DFT results

We ran r²SCAN on an O atom (bonded to 2 In and 1 Ga; to 2 In and 2 Ga without the defect; 2.53 Å from the defect) at an O vacancy (charge +2; the missing O was bonded to 1 In and 2 Ga; nearest metals In at 2.1 Å, Ga at 2.6 Å, Ga at 2.6 Å, In at 3.3 Å and Zn at 3.4 Å) in amorphous InGaZnO4 of low density (5.53 g/cm³) (remark: such values missed their lab check; a learned potential made the glass) and found that its ¹⁷O quadrupole coupling C_Q (eQV_zz/h) is 5.44 MHz and its asymmetry parameter η of the electric field gradient tensor is 0.74. We ran LAK on r²SCAN geometries on an O atom (bonded to 1 In, 1 Ga and 2 Zn; 3.09 Å from the defect) at an O vacancy (charge 0; the missing O was bonded to 1 Ga and 2 Zn; nearest metals Zn at 1.6 Å, Ga at 1.6 Å, Zn at 2.2 Å, Zn at 2.6 Å and Ga at 3.3 Å) in amorphous phase of In-Ga-Zn-O with 1:3:6 cation stoichiometry (remark: such values missed their lab check; a learned potential made the glass) and found that its ¹⁷O quadrupole coupling C_Q (eQV_zz/h) is -2.44 MHz.